We ran r2SCAN on r2SCAN+rVV10 geometries on a surface O atom (bonded to Si, and to Hf of the adsorbate; 0.1 Å above the adsorbate-free surface's top heavy atom) beside reacted HfCp2Me2 (split into C11H13Hf (on O) and CH3 (on Si)) on dried a-SiO2 slab with a free OH coverage of 1.4 nm⁻² and strained Si exposed at the surface (coverage 0.69 per nm²) (remark: one small patch, and a learned potential made the glass; the surface is metastable, as it has a lower form; other products may be lower) and found that its atoms-in-molecules (AIM) charge on O in the ground state is -1.46 e and its O Bader charge (core-hole state, incl. hole charge) is -0.83 e.